## TiCuSi (Pnma)
linear response in r²SCAN results
electron-phonon coupling constant λ: 0.27

## La3OsSi2 (Pnma)
linear response in r²SCAN results
electron-phonon coupling constant λ: 1.28

## Ti5C4N (R-3m)
linear response in r²SCAN results
electron-phonon coupling constant λ: 0.39

## Rb2Ag2Zn (Immm), spin-orbit: if heavy
linear response in r²SCAN results
electron-phonon coupling constant λ: 0.44

## Sc5Ru3 (P63/mcm)
linear response in r²SCAN results
electron-phonon coupling constant λ: 0.60

## Sc2AsSe (Imma), spin-orbit: if heavy
linear response in r²SCAN results
electron-phonon coupling constant λ: 0.29

## NbV2C2 (R-3m)
linear response in r²SCAN results
electron-phonon coupling constant λ: 0.39

## ZrMoN (P-62m)
linear response in r²SCAN results
electron-phonon coupling constant λ: 0.85

## hafnium tin carbide MAX phase (P63/mmc)
linear response in r²SCAN results
electron-phonon coupling constant λ: 0.41

## Sr2CuGeSi2 (Fmmm)
linear response in r²SCAN results
electron-phonon coupling constant λ: 0.11

## La3YO (Pm-3m)
linear response in r²SCAN results
electron-phonon coupling constant λ: 0.538

## V2AlC MAX phase (P63/mmc)
linear response in r²SCAN results
electron-phonon coupling constant λ: 0.36